At the BEEF-vdW level, a thin (001)-oriented layer of Mn3Co2 (~9 Å thick ({11-21} of the parent hexagonal lattice), outermost Co replaced by Ni) (remark: doubtful) shows a magnetic moment of 0.73 μB/atom.
According to vdW-DF2, CsClF (I4/mmm, #139) (remark: doubtful: it includes the strain energy of another functional's geometry) has a formation energy of -2.19 eV/atom.
According to DFT-PBEsol, a neutral La vacancy in La6Ga2NO (Fm-3m) (30-atom cell, from the pure elements) has a formation energy of 1.80 eV.
According to HISS, a Sr_Ba center in Ba2AuSb (P4/mmm, #123) (dopant: Sr, 12.5%) has a density of states within about 0.4 eV of the Fermi level of 0.279 states/eV per atom.
At the DFT-HSE06 level, Mn2CuAs2O8 (P-1, #2) (remark: doubtful) shows an electron effective mass of 5.26 m_e.
According to DFT-HSE06, a vanadium dopant on a copper site (site 1 of 3) in Cu2C3S3 (P-1, #2) (site fraction 1/8) has a spin polarisation near the Fermi level of -25.61 %, a net spin moment of the cell of 2.001 μB and a largest spin moment on one atom of 1.993 μB.
At the HSEsol level, MnAuSe4 (P2/m, #10) shows a largest spin moment on one atom of 3.799 μB.
At the DFT-HSE06 level, the (010) surface of HfVO4 (P2/c) (5.1 Å film) shows a magnetic moment of 0.17 μB/atom.